First-principles data

formula	symmetry	case	functional	result	measured
Cs$_{10}$Ag$_5$F$_{16}$	I4/m	-	DFT (r2SCAN)	ρ 5.01 g/cc; E$_{hull}$ (compound itself excluded from the hull) 27 meV/atom; cohesion energy 3.43 eV per atom	-
La$_3$Au$_3$Sb$_4$	I$\bar{4}$3d	start: r²SCAN	G0W0 from r2SCAN	ΔE$_g$ (direct minus fundamental, G0W0 from r²SCAN) 0.16 eV	-
TaHS$_2$	P3m1	-	DFT (PBE)	ρ 6.38 g/cc; E$_{hull}$ (compound itself excluded from the hull) 82 meV/atom; cohesion energy 4.84 eV per atom	-
CaMg$_2$	P6$_3$/mmc	-	DFT (r2SCAN)	formation energy from the elements -0.13 eV per atom	formation enthalpy = -9.7 kcal/mol, or -0.14 eV/atom (298 K)